Crystal, Symmetry, Case, Functional, Work function [eV]
Ti2FeSi2, C2/m, (20-1)-oriented surface, r²SCAN, 3.92
YPd4Si2, Pnma, (010)-oriented surface, r²SCAN, 4.24
Ti2MoPd, P4/mmm, (103)-oriented surface, r²SCAN+rVV10, 4.20
ThSc2Fe9, R-3m, (10-17)-oriented surface, r²SCAN, 3.83
Ge3Te4, R-3m, (01-18) surface, r²SCAN+D4, 4.56
ScFe2, Fd-3m, (331) surface, r²SCAN, 3.47
Ag3Al, Pmmn, (011) surface, r²SCAN, 4.34
Tb3NiSi2, Pnma, (201)-oriented surface, r²SCAN, 3.51
Sr3Ni2Ga9, Immm, "(011)-oriented surface, non-spin-polarized", r²SCAN+rVV10, 3.81
ThCo2Ge2, I4/mmm, (105)-oriented surface, r²SCAN, 3.78
FeGa4, Im-3m, (321)-oriented surface, r²SCAN, 4.27
scandium digermanide, Cmcm, (021)-oriented surface, r²SCAN, 4.70
ThNi2Sn2, P4/nmm, "(111)-oriented surface, non-spin-polarized", r²SCAN, 4.05
ZrGeSi, Cmcm, (130)-oriented surface, r²SCAN, 4.19
Fe4Ir, I4/m, (120)-oriented surface, r²SCAN, 3.91
Sc3AgN, Pm-3m, (110)-oriented surface, r²SCAN, 2.83